Calculated properties

| formula | case | method | remark | reaction barrier measured from the adsorbed initial state [eV] | ETS (relative to separated reactants) [eV] | transition-state energy relative to the adsorbed products [eV] | ΔE_overall (maximum of later-state minus earlier-state energy, incl. desorption) [eV] |
|---|---|---|---|---|---|---|---|
| amorphous SiO2 with 1.4 free OH per nm² | etch step (*O)SiF3 + HF(g) + H2O(g) → *OH + H2O(g) + SiF4(g) (HF breaking the last Si-O back bond, with H2O as the proton's relay; once the site has reacted with 2 HF), at the Si that starts bonded to F at 1.56, F at 1.57, F at 1.58 and O at 1.59 Å, whose 1.59 Å bond breaks, 1.45 nm² cell | HSE06-D3(BJ)//r2SCAN+rVV10 with a ωB97M-V cluster correction | r2SCAN+rVV10 missed its lab check on barriers; one patch of a glass that a learned potential made; one site of one small amorphous model; the surface is metastable, as it has a lower form | 0.48 | -0.72 | 0.38 | 1.24 |